PBE gives intermetallic Ti2MoCu [P4/mmm] a volume of 15.3 Å³ per atom.
r²SCAN gives the barium silver oxide BaAg2O2 [I41/amd] a density of 6.90 g/cm³, an energy above competing phases of 17 meV/atom and a cohesive energy of 3.97 eV/atom.
r²SCAN gives AgCuF3 [Imma] a net moment of 0.20 μB per atom.
HSE06 predicts that the lithium silver fluoride LiAgF4 [C2/m] has a theoretical least direct gap of 3.56 eV and a density of 4.17 g/cm³.
r²SCAN gives the nickel palladium germanide NiPdGe2 [P21/m] a shear modulus of 55 GPa and a Young's modulus of 147 GPa.
r²SCAN+D3 predicts that Mg(OH)2·H2O [P1] has a density of 2.08 g/cm³ and an energy above competing phases of 35 meV/atom.
PBEsol+DMFT at 600 K gives FeLa2O2S2 [Pccm] (double counting: following, kelvin: 600) a magnetic ions' share of the states at the poorer edge of that gap of 61 %.
r²SCAN gives strontium tetraborate (SrB4O7) [C2] an energy of formation of -2.81 eV per atom. In the lab, SrB4O7 (orthorhombic, Pmn21) shows a formation enthalpy of -3332.6 kJ/mol, or -2.8783 eV/atom (298 K).
r²SCAN+rVV10 gives MnFeSbO6 [P42nm] a density of 5.87 g/cm³, an energy above competing phases of 12 meV/atom and a cohesive energy of 4.93 eV/atom.
r²SCAN predicts that Hf2Al3C4 [R-3m] has a net moment of 0.00 μB per atom.
r²SCAN gives barium yttrium ruthenate (Ba2YRuO6) [Fm-3m] a density of 6.40 g/cm³, an energy above competing phases of -71 meV/atom and a cohesive energy of 5.91 eV/atom.
r²SCAN predicts that lithium tetrahydroborate (LiBH4) [P42/nmc] has a theoretical band gap of 6.33 eV.
r²SCAN gives the scandium tungsten oxide ScW2O6 [P42/mnm] an energy of formation of -2.56 eV per atom.
r²SCAN+U gives the manganese titanium molybdenum oxide Mn2TiMoO6 [R3] a density of 5.24 g/cm³.
r²SCAN+U predicts that the silver molybdenum fluoride Ag3Mo2F20 [P4/m] has a density of 2.62 g/cm³.
r²SCAN gives BC3Re6 [P-6m2] a density of 17.57 g/cm³, an energy above competing phases of 30 meV/atom, a cohesive energy of 7.54 eV/atom and a states at Fermi level of 0.23 per eV per atom.